First-principles data

compound; symmetry; method; remark; formation enthalpy [eV/atom]
Ni5Pd2Pt2; C2/m; DFT (r2SCAN); -; -0.05
GaInNAs; Pmc21; r2SCAN+D4; -; -0.29
Pb5SnSeTe2S3; Pm; PET-OMat-S (machine-learned potential); -; -0.45
EuIr2; Fd-3m; MACE-MPA-0 (machine-learned potential); -; -0.50
Sr2MgPd4Sb3; P-4m2; DFT-PBEsol; -; -0.81
Cu9Ag; C2/m; optPBE-vdW; doubtful: it includes the strain energy of another functional's geometry; 0.05
Mg3SbAs5; Cc; DFT-PBEsol; -; -0.25
Ge4RuP4; P1; DFT (r2SCAN); -; -0.26
Sn2Be2PAs3; C2; optB86b-vdW; doubtful: it includes the strain energy of another functional's geometry; -0.20
Pb2TeS; Pmmm; GAM; -; -0.33
Zn4As5P3; P1; DFT-PBEsol; -; -0.13
Co7Pt; Fm-3m; PET-OMat-S (machine-learned potential); -; 0.00